Q: What does hybrid DFT (HSE06) give for a substitutional As impurity at the Au site (As_Au) in Au4Ti in C2/m (substituted fraction x = 1/24)?
A: The average DOS within approximately ±0.4 eV of the Fermi level is 0.348 states/eV per atom.

Q: What does DFT (r2SCAN) give for W substituting for Ta in ScTaRuFe in F-43m (1 in 8)?
A: The substitution energy is 1.32 eV.